First-principles data

Q: What does DFT-PBEsol give for PaRhPb [F-43m]?
A: The average linear CTE at 300 K from full quasi-harmonic PBEsol calculations is 11.0 ppm/K and the fraction of the positive thermal expansion canceled by negative-Grüneisen modes at 300 K (PBEsol) is 0.0 %.